Calculated properties

Cu(hfac)2 adsorbed on Al-terminated θ-CuAl2(001), hfac: hexafluoroacetylacetonate by rev-vdW-DF2 -> minimum Cu(ads)-Cu(surf) bond distance 2.41 Å, nearest surface Al distance from adsorbate Cu 2.55 Å, nearest surface Al distance from adsorbate O 1.76 Å, nearest surface Al distance from adsorbate C 2.10 Å, nearest surface Al distance from adsorbate F 2.31 Å, r_max(Cu–O), adsorbate-internal bonds 2.14 Å
Cu(P(CH3)3)Cp adsorbed on Cu(111) by rev-vdW-DF2 -> minimum Cu(ads)-Cu(surf) bond distance 2.54 Å, intramolecular Cu–P bond length of the adsorbed species 2.25 Å, r_max(C–P), adsorbate-internal bonds 1.84 Å, length of the longest C-C bond within the adsorbed species 1.46 Å, intramolecular Cu–C bond length of the adsorbed species 2.05 Å